Calculated properties

* CsCl-type LiPb, neutral antisite Pb on the Li sublattice, 32-atom simulation cell, Pb-rich chemical potentials: PBEsol formation enthalpy 0.60 eV
* Hf3ZrBi2As2 (P3m1), (11-20) surface, 9.8 Å film: HISS D(E) averaged from about 0.2 eV below to about 0.2 eV above E_F 0.295 states/eV per atom
* La₂NiSn₄ (#38): PBEsol D(E) averaged from about 0.2 eV below to about 0.2 eV above E_F 0.510 states/eV per atom
* ZrPdNiSn (110) surface (#216), 9.1 Å thick: HSE06 calculated bandgap 0.00 eV
* PdZn₅ (010) surface (#65), 17.3 Å thick: PBEsol work function 4.56 eV
* Ti2Ni12AlGa (I4/mmm): r2SCAN calculated bandgap 0.00 eV
* Ti3Nb3Ge2Si (P-62m), (10-10) surface, 5.9 Å film: HSE06 calculated bandgap 0.00 eV
* LaIrIn₄ (#51), neutral La vacancy defect, 24-site supercell, all Δμ = 0 relative to the elemental phases: TM (remark: doubtful: it includes the strain energy of another functional's geometry) formation enthalpy 3.31 eV
* Si (C2/m), neutral Si vacancy (site 2 of 3), 54-atom cell: DD-r2SCANH (remark: doubtful) cell spin magnetic moment 2 μ_B
* MgRh2 (P63/mmc), (10-10) surface, 13.2 Å film: rev-vdW-DF2 work function 4.36 eV
* Ca2MnI6, Ag substituting for Mn in a sheet, 1 in 4: HSE06 (remark: doubtful: the cell's symmetry or starting geometry may have kept it from a lower structure) calculated maximum bandgap in the neighbourhood of the Fermi energy 3.678 eV, calculated E_LUMO − E_HOMO 0.288 eV
* BaZrO3 (R-3c), (11-20) surface, 8.9 Å film: HISS calculated bandgap 5.70 eV; vs experimental value: bulk BaZrO3 (cubic perovskite, Pm-3m): band gap 5.3 eV
* Ta₂V₃Rh (#194), Ti atom occupying a Ta lattice site, 1 out of 12: r2SCAN D(E) averaged from about 0.4 eV below to about 0.4 eV above E_F 0.891 states/eV per atom
* PbSnSTe (#11): HSE06 formation energy from the elements -0.39 eV atom⁻¹
* Co₂PtAl₃, (110)-oriented slab, approximately 8 Å thick, indexed in the ordered unit cell, with Ga on the outermost Al sites: PBEsol work function 4.99 eV
* LaYPt₂ (010) surface (#38), 7.6 Å thick: r2SCAN mean nearest-neighbour distance 2.845 Å, slab thickness between the outermost nuclei 5.969 Å, minimum nearest-neighbour distance 2.786 Å
* Ti3VC2N2 (C2/m): PET-OMat-S (machine-learned potential) minimum optical phonon frequency ω_min at the Γ point (imaginary modes negative) 164.3 1/cm
* Mg₂FeCo₃ (#166), neutral antisite Co on the Fe sublattice, simulation box of 24 atoms: PBEsol+DMFT largest lasting magnetic moment of any d shell in the paramagnetic regime 2.053 μ_B, largest instantaneous d-shell magnetic moment 2.436 μ_B
* Mg₂Rh₄SnGe (#123), neutral C at an interstitial site, 32-site supercell, all Δμ = 0 relative to the elemental phases: optB88-vdW (remark: doubtful: it includes the strain energy of another functional's geometry) formation enthalpy 3.24 eV
* Mo₃S₅Te, I atom occupying a S lattice site (site 3 of 5) in a sheet, 1 out of 15: HSEsol (remark: doubtful) VBM depth below vacuum 4.62 eV
* Mo₃Cr (#123): HSE06 Fermi velocity averaged over the Fermi surface 4.845 10⁵ m/s
* Hf₅SnSb₂ (#15), Ge atom occupying a Sn lattice site, 1 out of 4: r2SCAN+D3(BJ)-ATM substitution energy -0.86 eV
* Au₅Ag₄Al (#123), Hg atom occupying an Al lattice site, 1 out of 4: PET-OMat-S (machine-learned potential) substitution energy 1.58 eV
* SrCaZr₂N₄ (#74): HSE06 (remark: doubtful: the cell and its end members may not have kept one structure) mixing energy relative to CaZrN₂ and SrZrN₂ in the Imma structure 65.34 meV per atom
* Hf₂Pt₂S₃Se₅, Te atom occupying a S lattice site (site 1 of 3) in a sheet, 1 out of 9: HSEsol electron affinity χ 4.82 eV
* Ni₅AlAs (#123), neutral Al vacancy defect, simulation box of 28 atoms: PBEsol+DMFT largest lasting magnetic moment of any d shell in the paramagnetic regime 0.146 μ_B, largest instantaneous d-shell magnetic moment 0.998 μ_B
* CrAlSe₃ (#36): r2SCAN+rVV10 formation energy from the elements -0.92 eV atom⁻¹
* CmCl₃ (0001) surface (#176), 10.3 Å thick: HISS net magnetic moment μ 1.75 μB/atom
* Fe2CoNi5 (Cmmm): LDA net magnetic moment μ 1.26 μB/atom
* RuIr₇ (#225), neutral Ir vacancy defect (next to 12 Ir), 32-atom simulation cell, Ir-rich chemical potentials: PET-OMat-S (machine-learned potential) formation enthalpy 1.80 eV
* RbMgSb (P4/nmm), (100) surface, 12.1 Å film: WC electron affinity χ 2.68 eV
* germanium-III (100) surface, film thickness: 5.9 Å, termination: H: PET-OMat-S (machine-learned potential) surface formation energy with respect to the bulk and H₂ molecules 0.308 J m⁻²